{"compound": "LaCuSe2", "space_group": "P21/c", "method": "r²SCAN", "minimum anti-site pair energy [eV]": 3.67}
{"compound": "Ti7TaC8", "space_group": "Fm-3m", "method": "a learned potential, quasi-harmonic to first order, on a structure that the potential relaxed and DFT didn't", "α_c (300 K, MLIP) [×10⁻⁶ K⁻¹]": 5.3}
{"compound": "monoclinic HfNb₅C₄", "space_group": "C2/m", "system": "point defect Iᵢ", "method": "r²SCAN", "interstitial iodine binding energy [eV]": -6.27, "V(host + one I atom) − V(host) [Å³]": 24.7, "net spin moment change of the simulation cell after inserting one iodine atom [Bohr magnetons]": 0.00}
{"compound": "orthorhombic CaHfRu₆B₄", "space_group": "Pmmm", "method": "r²SCAN", "formation energy [eV atom⁻¹]": -0.4}
{"compound": "triclinic Sr₈Cr₇O₂₈(SO₄)", "space_group": "P1", "method": "an optimally tuned hybrid with spin-orbit coupling", "calculated electronic band gap [eV]": 5.8}
{"compound": "Ag2SiP2", "space_group": "I-42d", "method": "r²SCAN", "formation energy [eV atom⁻¹]": -0.1}
{"compound": "tetragonal Sc₃MgIn₄", "space_group": "P4/mmm", "method": "r²SCAN", "magnetic moment per atom [μB per atom]": 0.0}
{"compound": "monoclinic Sr₁₆Ni₁₅CoO₄₈", "space_group": "Cm", "method": "r2SCAN+U", "remark": "the magnetic order is undecided", "magnetic moment per atom [μB per atom]": 0.0}
{"compound": "orthorhombic Cd₃GaO₄", "space_group": "Pmn2₁", "system": "(120) slab", "method": "r²SCAN", "work function φ [eV]": 3.6}
{"compound": "hexagonal Sc₅Si₃", "space_group": "P6₃/mcm", "system": "(112̄2) slab", "method": "r2SCAN+rVV10", "γ_surf [J/m^2]": 1.7}
{"compound": "orthorhombic NdFeRu", "space_group": "Imma", "system": "(011) slab", "method": "r2SCAN+rVV10", "work function φ [eV]": 3.0}
{"compound": "monoclinic Ti₅N₂", "space_group": "C2/c", "method": "PBEsol", "shear modulus [GPa]": 97, "elastic modulus [GPa]": 247}
{"compound": "rhombohedral Ta₂V₂C₃", "space_group": "R3̄m", "method": "r²SCAN", "magnetic moment per atom [μB per atom]": 0.0}
{"compound": "Mg2GeO4", "space_group": "Fd-3m", "system": "pair: Ge Mg", "method": "PET-MAD, in a cluster expansion on structures that the potential relaxed and DFT didn't", "critical temperature for disordering predicted by a machine-learned interatomic potential's cluster expansion [K]": 3740, "complete disordering temperature (MLIP-based cluster expansion) [K]": 3830, "antisite concentration at 1000 K from a cluster expansion fitted to a machine-learned potential [%]": 0.0, "ordering energy from an MLIP-based cluster expansion [meV atom⁻¹]": 135}
{"compound": "rhombohedral LaGaTe₂", "space_group": "R3̄m", "method": "r²SCAN", "incompressibility [GPa]": 30}
{"compound": "monoclinic Y₂Sc₃Rh₂", "space_group": "C2/c", "system": "(111) slab", "method": "r²SCAN", "remark": "perhaps lowered by a distortion", "γ_surf [J/m^2]": 1.2}